Computed values

formula	space group	system	method	remark	result
InAu3Sn	Pmmn	-	GGA-PBEsol	-	DOS near EF (about ±0.4 eV) 0.375 states/eV per atom
hexagonal W2N3	-	P substitutional on N (PN) (3-fold site), substituted fraction x = 1/24	SCAN+rVV10	doubtful: it includes the strain energy of another functional's geometry	substitution energy E_sub -0.03 eV
HfW2TiO8	Cmm2	H substituting for O (site 1 of 4), 12.5% H	rSCAN	-	DOS near EF (about ±0.4 eV) 0.370 states/eV per atom
ScNbSi (100)	P4/nmm	film 5.8 angstroms in thickness	r2SCAN+rVV10	-	workfunction 3.77 eV
CuGa3As2Se2	P-4m2	S substituting for As, 1 in 8	HSE	-	computed largest energy gap near the Fermi level 0.721 eV; computed highest occupied to lowest unoccupied eigenvalue gap 0.000 eV
fluorite-type PtIn2	-	Ga substitutional on In (GaIn), Ga doping level: 3.85%	r²SCAN	-	cell parameter a 6.387 angstrom; avg. dopant–NN distance (4 neighbors) 2.652 angstrom; relative variation of the volume per atom -0.784 %
AgCuIn2Se2Te2	C2	neutral Se interstitial, 32-atom cell, from the pure elements	PET-MAD-S 1.6 (machine-learned potential)	-	E_form 1.15 eV
Au2Ag3	I4/mmm	Cd substitutional on Ag (CdAg) (next to 8 Ag and 4 Au), substituted fraction x = 1/15	r²SCAN	-	cell parameter a 2.908 angstrom; c-axis lattice parameter 20.62 angstrom; avg. dopant–NN distance (12 neighbors) 2.921 angstrom; relative variation of the volume per atom 0.596 %
BaCaPt3Cu	R3m	-	SevenNet-0 (machine-learned potential)	-	V/N 20.1 A^3/atom
Y2PtTe	R3m	-	GGA-PBEsol	-	DOS near EF (about ±0.2 eV) 0.347 states/eV per atom; average Fermi velocity 3.207 10⁵ m/s; arithmetic mean of the Voigt and Reuss shear moduli 33.40 GPa; polycrystalline Young's modulus (Hill) 87.03 GPa; C11 105.4 GPa; C12 48.84 GPa
Ti4Pt2Si3Ge	Amm2	-	PET-MAD-S 1.6 (machine-learned potential)	-	bulk modulus B 151 GPa
H2VSeO5	P-1	N substitutional on O (N(O)) (next to 1 Se and 2 V), substituted fraction x = 1/20	rVV10	-	computed largest energy gap near the Fermi level 0.977 eV; computed highest occupied to lowest unoccupied eigenvalue gap 0.000 eV